With PBEsol, we obtain for CdBe2HgSe4 (space group I-42m) an average electron effective mass of 0.11 m₀.
Calculations on BaSr2MgTe4 (space group #10) with optB88-vdW (remark: doubtful) yield an average electron effective mass of 0.18 m₀.
Calculations on InAl2As3 (space group #9) with r2SCAN yield an average electron effective mass of 0.10 m₀.
With vdW-DF-cx, we obtain for anatase titanium dioxide (space group #141) an average electron effective mass of 0.55 m₀. Experimentally, TiO2 (I41/amd) has an electron mass of 1 m_e (anatase, single crystal).
Calculations on C6H6BrN (space group P21/m) (at 3 GPa) with rVV10 (remark: doubtful: two programs disagree under rVV10) yield an average electron effective mass of 2.86 m₀.
With PBEsol, we obtain for Ba2Hf2ZrO8 (space group #12) an average electron effective mass of 1.27 m₀.
Calculations on Na2I3BrF2 (space group #107) with PBEsol yield an average electron effective mass of 1.01 m₀.
Calculations on cinnabar-type mercury selenide with optB88-vdW yield an average electron effective mass of 0.58 m₀. Experiment gives HgSe (F-43m) an electron mass of 0.03 m_e (density-of-states).